Computed values

We ran r2SCAN+rVV10 on a free-standing (110)-oriented anatase TiO<sub>2</sub> film (I41/amd, 12 cation layers thick) (with 1 HF taken up on each face per 25 Å² cell) (remark: not checked against measurements; these methods wrongly put other TiO2 phases below rutile) and found that its ΔE vs. bulk rutile (P42/mnm) + free HF at 0 K is 50.9 meV per cation and its bulk energy of the corresponding polymorph with respect to rutile (P42/mnm) is -4.3 meV per cation.